DFT results

| Formula | System | Theory | Remark | Isotropic part of the ¹¹⁵In hyperfine tensor [MHz] | ¹¹⁵In hyperfine interaction along the principal axis of weakest coupling [MHz] | ¹¹⁵In hyperfine coupling tensor principal component (intermediate in magnitude) [MHz] | Strongest principal hyperfine coupling to the indium-115 nucleus [MHz] |
|---|---|---|---|---|---|---|---|
| reduced-density amorphous InGaZnO4 (ρ = 4.75 g cm⁻³) | In atom (neighbours O at 2.07, 2.13, 2.13, 2.17 and 2.17 Å; nearest metal Ga at 2.98 Å; 4.66 Å from the defect) at an O vacancy holding one H (charge 0; as H on metal; the missing O was bonded to 2 Ga and 1 Zn; nearest metals Zn at 1.7 Å, Ga at 1.7 Å, Ga at 2.7 Å, Ga at 3.6 Å and In at 3.8 Å) | HSE06 on r2SCAN geometries | not checked against measurements; a learned potential made the glass; it may ionize in a larger cell; this method's Ga and In couplings were 30 to 70% too small in two measured radicals; the isotropic part lacks core polarization; this form is never the stable one in HSE06 | 137 | 135 | 137 | 139 |
| amorphous In-Ga-Zn oxide (In:Ga:Zn = 1:1:2) | In atom (neighbours O at 2.08, 2.14, 2.23, 2.26, 2.27 and 2.36 Å; nearest metal Zn at 2.99 Å; 5.22 Å from the defect) at an O vacancy holding one H (charge 0; as H on metal; the missing O was bonded to 1 Ga and 2 Zn; nearest metals Ga at 1.8 Å, Zn at 2.1 Å, Zn at 2.7 Å, Zn at 2.8 Å and Zn at 3.7 Å) | r2SCAN meta-GGA | not checked against measurements; a learned potential made the glass; it may ionize in a larger cell; this method's Ga and In couplings were 30 to 70% too small in two measured radicals; the isotropic part lacks core polarization; this form is never the stable one in HSE06 | 135 | 133 | 133 | 138 |
| amorphous In-Ga-Zn oxide (In:Ga:Zn = 1:3:2) | In atom (neighbours O at 2.05, 2.08, 2.14 and 2.28 Å; nearest metal Ga at 2.87 Å; 5.02 Å from the defect) at an O vacancy holding one H (charge 0; as H on metal; the missing O was bonded to 2 Ga and 1 Zn; nearest metals Ga at 1.9 Å, Zn at 1.9 Å, Ga at 2.5 Å, Ga at 3.2 Å and In at 3.4 Å) | r2SCAN meta-GGA | not checked against measurements; a learned potential made the glass; this method's Ga and In couplings were 30 to 70% too small in two measured radicals; the isotropic part lacks core polarization; this form is never the stable one in HSE06 | 2014 | 1960 | 1969 | 2114 |